Simulation summary

DD-RSH-CAM gives La on Zr's site in ZrO2 in P42/nmc (remark: this method missed its lab check) a maximum stable charge state of 1 e and a lowest stable defect charge state of -1 e. PBE0-D4//rev-vdW-DF2 gives solid Hf(C14H25N2)2(NMe2)2 (C14H25N2 has SMILES CC(=NC1CCCCC1)[N-]C1CCCCC1) (molecular crystal, space group P21/c, 4 formula units per primitive cell, hypothetical packing copied from the Zr analogue) (remark: the same calculation in rev-vdW-DF2 missed its lab check on differences between like compounds) an energy of sublimation in the static-lattice approximation of 143.2 kJ/mol, a ΔH_subl at 298 K (est., static energy less 2RT) of 138.2 kJ/mol and a D4 vdW part of the vibrationless sublimation energy of 178.2 kJ/mol. HSE06 ΔSCF gives a Si atom (bonded to 1 O at 1.78 Å and 2 Si at 2.36 to 2.37 Å; 0.0 Å from the defect's centre; 0.3 Å into the Si from the interface) at a Si dangling bond (backed by two Si and one O) (charge -1; 0.3 Å into the Si from the interface) in a stack of HfSiO4 on Si(001) (remark: atoms' shifts narrowly missed their lab check; one small model of the interface; the frozen core made Si's shifts 12% too large in test molecules) a Si 2p CLS vs. the same atom with the defect absent of -1.49 eV. LC-ωPBE-D3(BJ)/SMD//B3LYP-D4 predicts that the aqueous cleavage of the Si-O bond of SiF3-OSiH3 (a cluster model of SiO2) by OH⁻ (2 further explicit waters, etchant at 1 mol/L, associative path) (remark: this method missed its lab check) has an effective activation Gibbs energy at 25 °C (maximum rise above the lowest preceding minimum, reactants included) of 67.2 kJ/mol and a log10 of the per-bond transition state theory rate in s⁻¹ at 25 °C in 1 M etchant of 1.0. r2SCAN+rVV10 gives the band of the rock of BH2 bonded to two Si (mixed with the twist of BH2 bonded to two Si; one mode per cell) at the reacting site after the step B2H6(g) → BH3* + BH3(g) (at the two atoms of one dimer (bare Si and bare Si)) on Si0.25Ge0.75(001) slab with 2×1 reconstruction and H passivation of the remaining surface sites (cell area 2.5 nm²) (remark: not checked against measurements; the product may have lower forms) an absolute IR intensity A per cell (E-field perpendicular to the surface) of 0.0 km/mol. r2SCAN+rVV10 predicts that a surface O atom (bonded to 2 Ta, and to Al of the adsorbate; 2.5 Å below the adsorbate-free surface's top heavy atom) beside the adsorbed product of the step O-H* + O-AlMe2* → (O)2AlMe* + CH4 (earlier: AlMe3 monomer binds at O-H and loses Me as CH4) on amorphous Ta2O5 surface at a coverage of 4.7 OH per nm² (adsorbed at an areal density of 0.79/nm²) (remark: one small patch, and a learned potential made the glass; the surface is metastable, as it has a lower form; the product may have lower forms) has a shortest O–Ta bond of 1.85 Å, a largest bonded O–Ta distance of 2.38 Å and a r(O_surf–Al_ads) of 1.89 Å. RPBE predicts that the MnP-type NiSi (011) twin boundary with Mo in place of Ni (solute coverage 1.51 atoms/nm²) (remark: not checked against measurements) has a segregation energy from the same sort of site in bulk NiSi (negative if bound) at the most stable site of -0.16 eV. r2SCAN molecular dynamics gives one impact of a neutral 25 eV Ne atom on F-terminated Si(100)-(2×1) (one F per dimer atom) (incident along the surface normal, on a trajectory passing 1.31 Å from the Si atom 2.5 Å below the top and 0.63 Å from the Si atom 3.9 Å below the top, substrate at 0 K, depth measured down from the topmost host atom, negative above it) (remark: one trajectory, not a mean) a depth of the incident particle at 532.7 fs of 2.73 Å.